Compound & Symmetry & Case & Method & Cell volume per atom [Å³ per atom] \\
\hline
WCoCuAl & Pmm2 & - & r2SCAN & 12.7 \\
LaYO3 & P3m1 & -2.25% uniaxial strain along [1-100] & PBE & 15.3 \\